Task: estimate the GGA-PBE result for the point defect N$_{\mathrm{i}}^{0}$ in gamma-molybdenum monocarbide (P-6m2) (supercell size: 36 atoms).
Answer: DOS within ~0.4 eV of E$_{F}$ 0.228 states/eV per atom

Q: What does GGA-PBEsol give for the (10-10) face of NbMnP$_{2}$ (P-3m1) (5.6-Å-thick slab)?
A: The net spin moment is 0.8 Bohr magnetons per atom.

Q: What does r²SCAN give for Ti$_{2}$ZrHfGe$_{4}$Si$_{4}$ (C2)?
A: The cell volume per atom is 16 Å³ per atom.

Q: What does HSE06@PBE give for the (100) face of ZnBaAsF (P4/nmm) (4.2-Å-thick slab)?
A: The E$_{vac}$ − E$_{CBM}$ is 2.6 eV.